| Compound | Case | Functional | Remark | Mean energy of the minority-spin Pb s level in the conduction band (above the valence band edge) [eV] | Bottom of the minority-spin Pb s level in the conduction band (above the valence band edge) [eV] | Top of the minority-spin Pb s level in the conduction band (above the valence band edge) [eV] | Filling of the minority-spin Pb s level in the conduction band [%] | Share on Pb of the minority-spin Pb s level in the conduction band [%] |
|---|---|---|---|---|---|---|---|---|
| InP (F-43m) with Pb on 6.25% of the In sites (1.2×10²¹ cm⁻³) | periodic array of neutral dopants, at the undoped r2SCAN+rVV10 lattice, no spin-orbit coupling | LAK on r²SCAN geometries | not checked against measurements; its carriers are neither clearly free nor bound | 1.66 | 1.40 | 1.75 | 0.0 | 28 |